orthorhombic CaGe2O5, mobile electrons by HSE06+SOC => S at carrier concentration 1e+18 cm⁻³ and T = 900 K -494 uV/K, S at carrier concentration 1e+19 cm⁻³ and T = 900 K -299 uV/K, S at carrier concentration 1e+20 cm⁻³ and T = 900 K -125 uV/K
ZnMoF6 (R-3) by r²SCAN+U (remark: without LO-TO splitting) => top zone-centre optical mode 640 cm^-1
ilmenite-type zinc metagermanate (R-3) by r2SCAN meta-GGA => ⟨ε_static⟩ 13.5, average polar optical phonon energy ħω_po 72 meV, average phonon energy 49 meV
BeCdSn2P4 (I-4) by r2SCAN meta-GGA => computed minimum direct band gap with spin-orbit coupling 1.16 eV
YIr4B4 (P42/n), p-type carriers by r²SCAN+SOC (remark: The undoped crystal's own electrons and holes change the coefficient by 10 μV/K or more up to 10²¹ per cm³ at 300 K, up to 10²¹ at 600 K and up to 10²¹ at 900 K, and the second set's often at heavier doping and lower temperature too. Those values hang on the overlap, and on giving electrons and holes the same relaxation time. r2SCAN can close a real gap. HSE06 gives these bands no gap) => S at carrier concentration 1e+18 cm⁻³ and T = 900 K 13 uV/K, S at carrier concentration 1e+19 cm⁻³ and T = 900 K 13 uV/K, S at carrier concentration 1e+20 cm⁻³ and T = 900 K 13 uV/K, S at carrier concentration 1e+21 cm⁻³ and T = 900 K 13 uV/K
Zn(AsF6)F (Imma) by r2SCAN meta-GGA => E above hull 1 meV atom⁻¹, E_coh per atom 3.54 eV per atom, crystal density 3.58 g cm⁻³
trichromium tetroxide (Cr3O4) (I41/amd) by r²SCAN+U => phonon contribution to the Helmholtz free energy (T = 50 K) 72 meV atom⁻¹, phonon contribution to the Helmholtz free energy (T = 100 K) 71 meV atom⁻¹, phonon contribution to the Helmholtz free energy (T = 200 K) 65 meV atom⁻¹, phonon contribution to the Helmholtz free energy (T = 298 K) 52 meV atom⁻¹, phonon contribution to the Helmholtz free energy (T = 600 K) -23 meV atom⁻¹, phonon contribution to the Helmholtz free energy (T = 1000 K) -178 meV atom⁻¹
SrGeF (R-3m) by r2SCAN meta-GGA => one-dimensional rms displacement of Sr atoms at 0 K 0.042 angstrom, one-dimensional rms displacement of Ge atoms at 0 K 0.042 angstrom, one-dimensional rms displacement of F atoms at 0 K 0.065 angstrom
1T-cobalt ditelluride by r²SCAN+rVV10 => E_f -0.17 eV per atom; vs expt.: CoTe2 (Pnnm): formation enthalpy = -19.5 kcal/mol (measured at 603-723 K, corrected to 298 K with estimated heat capacity change, emf cell)
Ba7Pt(BO3)6 (R-3) by r2SCAN meta-GGA => E_f -2.80 eV per atom
Ca5SnS6 (C2/m) by r2SCAN meta-GGA => RMS atomic displacement (S, a axis, 298 K) 0.093 angstrom, b-axis RMS displacement of S at 298 K 0.094 angstrom, r.m.s. amplitude of thermal vibration of S along the c-axis at T = 298 K 0.094 angstrom
K2Mg(SeO3)2 (R-3m), at 300 K by r2SCAN meta-GGA => median v_g (heat carriers, lowest-κ direction) 2.1 km s⁻¹, median phonon lifetime (heat-carrying modes, minimum-κ direction) 3.4 ps